{"compound": "Ho2S3", "space_group": "Pnma", "system": "at 600 K", "method": "r²SCAN", "frequency below which heat is carried in 100 nm grains (50%) [cm-1]": 62, "frequency below which heat is carried in 100 nm grains (90%) [cm-1]": 129}
{"compound": "inverse spinel Zn₂SnO₄", "space_group": "No. 91", "system": "absolute temperature 300 K", "method": "r²SCAN", "frequency below which heat is carried (50%) [cm-1]": 49, "frequency below which heat is carried (90%) [cm-1]": 89}
{"compound": "rhombohedral CoZrF₆", "method": "r²SCAN+U", "rms displacement along one axis at 0 K (Co) [Å]": 0.042, "rms displacement along one axis at 0 K (Zr) [Å]": 0.037, "rms displacement along one axis at 0 K (F) [Å]": 0.070}
{"compound": "NaSr₃NbO₆", "space_group": "No. 167", "method": "r²SCAN", "electronic permittivity": 3.77, "ionic permittivity": 14.2, "refractive index": 1.94, "birefringence": 0.044, "reflectance below the gap": 0.103, "electronic polarisability [Å³ per formula unit]": 18.3}
{"compound": "NaGaCr₂O₈", "space_group": "No. 12", "system": "holes", "method": "HSE06 + spin-orbit coupling", "Seebeck coefficient at 300 K (doping 1e+18 per cm³) [μV/K]": 680, "Seebeck coefficient at 300 K (doping 1e+19 per cm³) [μV/K]": 482, "Seebeck coefficient at 300 K (doping 1e+20 per cm³) [μV/K]": 288, "Seebeck coefficient at 300 K (doping 1e+21 per cm³) [μV/K]": 112}
{"compound": "Bi3ScS6", "space_group": "P21/m", "method": "HSE06 + spin-orbit coupling", "undoped conductivity over relaxation time (best conducting, 600 K) [×10¹⁸ per Ω m s]": 0.00019, "undoped conductivity over relaxation time (best conducting, 900 K) [×10¹⁸ per Ω m s]": 0.0098, "undoped conductivity over relaxation time (second, 600 K) [×10¹⁸ per Ω m s]": 0.00011, "undoped conductivity over relaxation time (second, 900 K) [×10¹⁸ per Ω m s]": 0.0067, "undoped conductivity over relaxation time (third, 600 K) [×10¹⁸ per Ω m s]": 8.7e-05, "undoped conductivity over relaxation time (third, 900 K) [×10¹⁸ per Ω m s]": 0.0041}
{"compound": "Ag₄CuF₅", "space_group": "No. 87", "method": "r²SCAN", "remark": "has imaginary modes", "most imaginary phonon frequency [cm-1]": -46}
{"compound": "ordered ZnTe₀.₅Se₀.₅", "space_group": "No. 160", "method": "HSE06 + spin-orbit coupling", "undoped conductivity over relaxation time (a, 600 K) [×10¹⁸ per Ω m s]": 1.4e-05, "undoped conductivity over relaxation time (a, 900 K) [×10¹⁸ per Ω m s]": 0.0015, "undoped conductivity over relaxation time (c, 600 K) [×10¹⁸ per Ω m s]": 8.9e-06, "undoped conductivity over relaxation time (c, 900 K) [×10¹⁸ per Ω m s]": 0.00098}
{"compound": "Sr₂ZrO₄", "space_group": "No. 55", "system": "electrons", "method": "r²SCAN + spin-orbit coupling", "Seebeck coefficient at 600 K (doping 1e+18 per cm³) [μV/K]": -562, "Seebeck coefficient at 600 K (doping 1e+19 per cm³) [μV/K]": -366, "Seebeck coefficient at 600 K (doping 1e+20 per cm³) [μV/K]": -181, "Seebeck coefficient at 600 K (doping 1e+21 per cm³) [μV/K]": -63}
{"compound": "ordered BaTe₀.₂S₀.₈", "space_group": "No. 12", "system": "absolute temperature 300 K", "method": "r²SCAN+rVV10", "lattice thermal conductivity (a) [W/(m K)]": 2.8, "lattice thermal conductivity (b) [W/(m K)]": 3.3, "lattice thermal conductivity (c) [W/(m K)]": 3.0}
{"compound": "NH₄La(SO₄)₂", "space_group": "No. 11", "method": "r²SCAN", "remark": "has imaginary modes; without LO-TO splitting", "highest zone-center phonon [cm⁻¹]": 3467}
{"compound": "wolframite InTaO4", "space_group": "P2/c", "method": "HSE", "electronic permittivity": 4.25, "refractive index": 2.06, "birefringence": 0.074, "reflectance below the gap": 0.120, "electronic polarisability [Å³ per formula unit]": 9.00}
{"compound": "Cd₂Si₂AsP₃", "space_group": "No. 5", "method": "r²SCAN", "remark": "signs depend on the cell's orientation", "Pockels coefficient (r32) [pm/V]": -2.84, "Pockels coefficient (r43) [pm/V]": -2.80, "Pockels coefficient (r12) [pm/V]": 2.76, "Pockels coefficient (r61) [pm/V]": 2.74, "Pockels coefficient (r41) [pm/V]": -2.09, "Pockels coefficient (r52) [pm/V]": -2.08}
{"compound": "ScSnMoO₆", "space_group": "No. 102", "method": "PBEsol+U", "remark": "signs depend on the cell's orientation", "piezoelectric stress coefficient (e15) [C/m²]": 0.18, "piezoelectric stress coefficient (e31) [C/m²]": -0.18, "piezoelectric stress coefficient (e33) [C/m²]": -0.70}
{"compound": "beta-GeSe₂", "space_group": "No. 14", "method": "r²SCAN + spin-orbit coupling", "undoped Seebeck coefficient with scattering by density of states (900 K) [μV/K]": -744}
{"compound": "ZnInON", "space_group": "No. 29", "system": "absolute temperature 600 K", "method": "r²SCAN", "frequency below which heat is carried in 100 nm grains (50%) [cm-1]": 85, "frequency below which heat is carried in 100 nm grains (90%) [cm-1]": 180}